First-principles data

Ag at the fcc Cu Σ13(431)[-111] STGB (substituting for Cu, 3.07 solute atoms per nm²) was studied in LAK + Landauer transport (remark: the same calculation in r2SCAN missed its lab check on pure metals' clean boundaries; may not be converged), where its ΔRA relative to the clean boundary equals 0.028 fΩ m², its areal resistance equals 0.175 fΩ m², its average reflection probability R equals 16.8 % and its Landauer conductance per unit cross-sectional area equals 0.9608 ×10¹⁵ S/m².

H at the Σ = 9 (114)[1-10] symmetric tilt grain boundary in fcc Ir (interstitial, 3.19 solute atoms per nm²) was studied in LAK + Landauer transport (remark: the same calculation in r2SCAN missed its lab check on pure metals' clean boundaries; a lower structure may exist; may not be converged), where its ΔRA relative to the clean boundary equals -0.043 fΩ m², its areal resistance equals 0.526 fΩ m², its average reflection probability R equals 51.5 % and its Landauer conductance per unit cross-sectional area equals 0.9784 ×10¹⁵ S/m².

Within PBEsol + Landauer transport, substitutional Ni on Ti sites at the (131) twin boundary in C54 TiSi2 (1.37 solute atoms per nm², with a the shortest axis and c the longest) (remark: the same calculation in r2SCAN missed its lab check on pure metals' clean boundaries; may not be converged) is found to have a ΔRA relative to the clean boundary of 0.19 fΩ m², an areal resistance of 2.11 fΩ m², an average reflection probability R of 56.7 % and a Landauer conductance per unit cross-sectional area of 0.2694 ×10¹⁵ S/m².

Within PBEsol + Landauer transport, interstitial F at the 52.2° Σ75 asymmetric GB in bcc Mo with (3 -4 0)/(2 -11 10) planes (site ranked 117 of 129 from the most stable by a learned potential, 0.67 solute atoms per nm²) (remark: the same calculation in r2SCAN missed its lab check on pure metals' clean boundaries) is found to have a ΔRA relative to the clean boundary of 0.047 fΩ m², an areal resistance of 0.953 fΩ m², a mean electron reflectivity seen from the (3 -4 0) grain of 54.0 %, a mean electron reflectivity seen from the (2 -11 10) grain of 53.3 % and a Landauer conductance per unit cross-sectional area of 0.5633 ×10¹⁵ S/m².